TlDyTe2(01-12) slab [R-3m, #166], outermost layer Te, subsurface TlDy, from the bulk band edges by HSE06 hybrid DFT (remark: 4f levels left out) -> electron affinity χ 3.95 eV
θ-Al2O3, diffusion of O-site Cl via O vacancies, 3+ charge state by HSE06 hybrid DFT (remark: r2SCAN's value in the smaller cell, where this and the later corrections are taken, differs from the larger cell's by 0.23 eV; this method missed its lab check) -> activation energy for migration along [0 1 0] 2.44 eV
CdxMn1−xSe (x = 0.5) [F-43m, #216], random alloy by r²SCAN+rVV10 -> mean magnitude of m_s(Mn) inside atomic spheres 4.26 μ_B
AgIn2PSe2 [I-4m2, #119], C(P) center by r²SCAN+rVV10 with HSE06 band edges -> (0/-1) thermodynamic transition level above the valence band edge 0.06 eV, (0/-1) thermodynamic transition level below the conduction band edge 0.79 eV